Calculated properties

V3P2O8 [#14] | HSE | max. abs. magnetic moment per V atom (within atomic spheres): 2.27 Bohr magnetons
CaCr4P4O16 [#1] | HSE | max. abs. magnetic moment per Cr atom (within atomic spheres): 3.08 Bohr magnetons